Computed values

Calculations on the reaction O-H* + Ru(tmm)(CO)3 → O-Ru(CO)3(tmm·H)* (Ru(tmm)(CO)3 = tricarbonyl(trimethylenemethane)ruthenium) at a full inhibitor layer of (3-aminopropyl)triethoxysilane (bound by APTES + H* → SiC7H18NO2* + C2H6O; 1.4 per nm²) on amorphous SiO2 with 4.1 OH per nm² (1.45 nm² cell) with optB88-vdW//r2SCAN+rVV10 (remark: not checked against measurements; an unconfirmed saddle; one patch of a glass that a learned potential made; the slab has a lower form) yield an ETS relative to the separated reactants of 1.16 eV, a barrier height measured from the adsorbed state of 1.98 eV and an inhibitor-induced shift in transition-state energy (inhibited minus uninhibited surface, each at its best site) of 1.26 eV.

Calculations on the reaction HfCl4 → HfCl3* + Cl* at a full inhibitor layer of aniline (bound by aniline → C6H6N* + ½ H2; 1.9 per nm²) on clean (0001) facet of Ru (1.57 nm² of surface per supercell) with optB88-vdW//r2SCAN+rVV10 (remark: not checked against measurements) yield an ETS relative to the separated reactants of -2.78 eV, a barrier height measured from the adsorbed state of 0.02 eV, an inhibitor-induced shift in transition-state energy (inhibited minus uninhibited surface, each at its best site) of -0.54 eV and an energy of the adsorbed products relative to the separated reactants of -2.98 eV.